Ag4Zr (I4/m, tetragonal) by DFT-r2SCAN -> nearest neighbours (Ag–Ag) 2.92 Å, nearest neighbours (Zr–Ag) 2.93 Å
PbCuEr (P63mc, hexagonal) by DFT-r2SCAN -> nearest neighbours (Cu–Pb) 2.73 Å, nearest neighbours (Er–Cu) 2.89 Å
Ba6PtAgAu2 (R3) by DFT-r2SCAN -> nearest neighbours (Ba–Pt) 3.15 Å, nearest neighbours (Ba–Au) 3.30 Å, nearest neighbours (Ba–Ag) 3.40 Å
SbAt3Cl8 (P-1, triclinic) by r2SCAN+rVV10 -> nearest neighbours (Sb–Cl) 2.36 Å, nearest neighbours (At–Cl) 2.47 Å, nearest neighbours (At–At) 3.06 Å
GaCuPdLa (R3m, rhombohedral) by DFT-r2SCAN -> nearest neighbours (Cu–Ga) 2.53 Å, nearest neighbours (Pd–Ga) 2.59 Å, nearest neighbours (La–Cu) 2.98 Å
In2Ag2Ba (I4/mmm, tetragonal) by DFT-r2SCAN -> nearest neighbours (Ag–In) 2.82 Å, nearest neighbours (Ba–Ag) 3.66 Å
InAu3Pd3 (R-3m, rhombohedral) by DFT-r2SCAN -> nearest neighbours (Pd–Au) 2.74 Å, nearest neighbours (Pd–In) 2.74 Å
NbMgSc2 (Cmmm, orthorhombic) by DFT-r2SCAN -> nearest neighbours (Sc–Nb) 2.98 Å, nearest neighbours (Mg–Mg) 3.03 Å
Ir2Y6O (P21/c, monoclinic) by DFT-r2SCAN -> nearest neighbours (Y–O) 2.41 Å, nearest neighbours (Y–Ir) 2.73 Å
Rb3HSe (Pm-3m, cubic) by r2SCAN+rVV10 -> nearest neighbours (Rb–H) 2.68 Å, nearest neighbours (Rb–Se) 3.79 Å
Co3Ni3S8 (R-3m, rhombohedral) by DFT-r2SCAN -> nearest neighbours (Co–S) 2.16 Å, nearest neighbours (Ni–S) 2.29 Å
Ag2TeO4 (C2/m, monoclinic) by DFT-r2SCAN -> nearest neighbours (Te–O) 1.86 Å, nearest neighbours (Ag–O) 2.22 Å
La2SbSe (P4/mmm, tetragonal) by r2SCAN+rVV10 -> nearest neighbours (La–Sb) 3.16 Å, nearest neighbours (La–Se) 3.16 Å
SnAgLa2Se5 (Cmc21, orthorhombic) by r2SCAN+rVV10 -> nearest neighbours (Ag–Se) 2.53 Å, nearest neighbours (Sn–Se) 2.71 Å, nearest neighbours (La–Se) 3.06 Å
SnInZn (P-1, triclinic) by DFT-r2SCAN -> nearest neighbours (Zn–Zn) 2.61 Å, nearest neighbours (Zn–Sn) 2.81 Å, nearest neighbours (Zn–In) 2.90 Å
U2Ba3P2O5 (I4/mmm, tetragonal) by DFT-r2SCAN -> nearest neighbours (U–O) 2.16 Å, nearest neighbours (U–P) 2.62 Å, nearest neighbours (Ba–O) 2.97 Å, nearest neighbours (Ba–P) 3.15 Å
Nb2Am2O7 (Cmc21, orthorhombic) by DFT-r2SCAN -> nearest neighbours (Nb–O) 1.92 Å, nearest neighbours (Am–O) 2.39 Å
Ga3Ta2Zr4C3 (C2/c, monoclinic) by DFT-r2SCAN -> nearest neighbours (Ta–C) 2.16 Å, nearest neighbours (Zr–C) 2.31 Å, nearest neighbours (Ga–Ga) 2.80 Å
IrTcYbSi2 (I-4m2, tetragonal) by DFT-r2SCAN -> nearest neighbours (Ir–Si) 2.38 Å, nearest neighbours (Tc–Si) 2.38 Å, nearest neighbours (Yb–Tc) 3.18 Å
GaLaBa (P4/nmm, tetragonal) by DFT-r2SCAN -> nearest neighbours (La–Ga) 3.15 Å, nearest neighbours (Ba–Ga) 3.29 Å
GaAgY (P-6m2, hexagonal) by DFT-r2SCAN -> nearest neighbours (Ag–Ga) 2.65 Å, nearest neighbours (Y–Ga) 3.05 Å, nearest neighbours (Y–Ag) 3.13 Å
Ir2Re (Cmcm, orthorhombic) by DFT-r2SCAN -> nearest neighbours (Ir–Ir) 2.68 Å, nearest neighbours (Re–Ir) 2.71 Å
PtRh14Mn (P4/mmm, tetragonal) by DFT-r2SCAN -> nearest neighbours (Rh–Rh) 2.68 Å, nearest neighbours (Mn–Rh) 2.69 Å, nearest neighbours (Rh–Pt) 2.69 Å
Sc6Ge2SiSe3 (C2/m, monoclinic) by DFT-r2SCAN -> nearest neighbours (Sc–Si) 2.69 Å, nearest neighbours (Sc–Ge) 2.70 Å, nearest neighbours (Sc–Se) 2.80 Å